Simulation summary

MgZnTi2O6 [R3] / rigid-ion Morse (force field) / energy relative to the composition-weighted average of ZnTiO3 and MgTiO3 in their R-3 forms 0.081 meV per atom